## Zn<sub>4</sub>Cu<sub>2</sub>Rh in Cmmm, orthorhombic
DFT-r2SCAN results
Rh 4d electron count per atom (filled states): 8.9
E<sub>F</sub>-referenced center of mass of the occupied Rh 4d partial DOS: -2.41 eV
Cu 3d electron count per atom (filled states): 9.8
E<sub>F</sub>-referenced center of mass of the occupied Cu 3d partial DOS: -3.32 eV
Zn 3d electron count per atom (filled states): 10
E<sub>F</sub>-referenced center of mass of the occupied Zn 3d partial DOS: -7.41 eV

## PuCdTlBr<sub>6</sub> in P-31c, trigonal
r²SCAN+U results
Pu 5f electron count per atom (filled states): 5.2
occupied Pu 5f band center relative to the valence band maximum: -0.57 eV
Br 4p electron count per atom (filled states): 5.4
occupied Br 4p band center relative to the valence band maximum: -1.95 eV

## Ru<sub>3</sub>HfBa<sub>4</sub>O<sub>12</sub> in R-3m, rhombohedral
DFT-r2SCAN results
O 2p electron count per atom (filled states): 5.0
occupied O 2p band center relative to the valence band maximum: -3.83 eV

## Sc3Zn4Ge4 in C2/m
DFT-r2SCAN results
Sc 3d electron count per atom (filled states): 2.0
E<sub>F</sub>-referenced center of mass of the occupied Sc 3d partial DOS: -2.16 eV
Zn 3d electron count per atom (filled states): 9.9
E<sub>F</sub>-referenced center of mass of the occupied Zn 3d partial DOS: -8.24 eV
Ge 4s electron count per atom (filled states): 1.5
E<sub>F</sub>-referenced center of mass of the occupied Ge 4s partial DOS: -9.54 eV

## Nb<sub>2</sub>Rb<sub>3</sub>AsSe<sub>11</sub> in Cc, monoclinic
r²SCAN+rVV10 results
Rb 4p electron count per atom (filled states): 6.0
occupied Rb 4p band center relative to the valence band maximum: -10.51 eV
Nb 4d electron count per atom (filled states): 4.0
As 4s electron count per atom (filled states): 1.8
occupied As 4s band center relative to the valence band maximum: -10.55 eV
As 4p electron count per atom (filled states): 3.0

## Al<sub>9</sub>Ir<sub>2</sub>Y in I4<sub>1</sub>/amd, tetragonal
DFT-r2SCAN results
Y 4d electron count per atom (filled states): 2.1
E<sub>F</sub>-referenced center of mass of the occupied Y 4d partial DOS: -2.51 eV
Ir 5d electron count per atom (filled states): 8.2
E<sub>F</sub>-referenced center of mass of the occupied Ir 5d partial DOS: -3.83 eV
Al 3p electron count per atom (filled states): 2.2
E<sub>F</sub>-referenced center of mass of the occupied Al 3p partial DOS: -4.48 eV

## Zn<sub>3</sub>Pd<sub>13</sub> in Amm2, orthorhombic
DFT-r2SCAN results
Pd 4d electron count per atom (filled states): 9.4
E<sub>F</sub>-referenced center of mass of the occupied Pd 4d partial DOS: -2.52 eV
Zn 3d electron count per atom (filled states): 10
E<sub>F</sub>-referenced center of mass of the occupied Zn 3d partial DOS: -6.95 eV

## Be<sub>2</sub>Ir<sub>2</sub>CoFeSi<sub>2</sub> in P-4m2, tetragonal
DFT-r2SCAN results
Si 3p electron count per atom (filled states): 2.7
E<sub>F</sub>-referenced center of mass of the occupied Si 3p partial DOS: -5.56 eV

## SrCa2MoN4 in Pbca
DFT-r2SCAN results
Mo 4d electron count per atom (filled states): 3.9
occupied Mo 4d band center relative to the valence band maximum: -3.18 eV
N 2p electron count per atom (filled states): 4.4
occupied N 2p band center relative to the valence band maximum: -1.62 eV

## Cu2In3Ga9 in Immm
DFT-r2SCAN results
Ga 4s electron count per atom (filled states): 1.2
E<sub>F</sub>-referenced center of mass of the occupied Ga 4s partial DOS: -6.04 eV
Ga 4p electron count per atom (filled states): 2.1
E<sub>F</sub>-referenced center of mass of the occupied Ga 4p partial DOS: -3.99 eV

## AlNiNb in Amm2, orthorhombic
DFT-r2SCAN results
Nb 4d electron count per atom (filled states): 4.3
E<sub>F</sub>-referenced center of mass of the occupied Nb 4d partial DOS: -2.01 eV
Ni 3d electron count per atom (filled states): 8.8
E<sub>F</sub>-referenced center of mass of the occupied Ni 3d partial DOS: -2.32 eV
Al 3p electron count per atom (filled states): 2.4
E<sub>F</sub>-referenced center of mass of the occupied Al 3p partial DOS: -3.45 eV

## C2H8NO2P in P21/c
r²SCAN+rVV10 results
C 2p electron count per atom (filled states): 3.4
occupied C 2p band center relative to the valence band maximum: -4.25 eV
H 1s electron count per atom (filled states): 0.6
occupied H 1s band center relative to the valence band maximum: -5.61 eV
P 3p electron count per atom (filled states): 1.5
occupied P 3p band center relative to the valence band maximum: -4.62 eV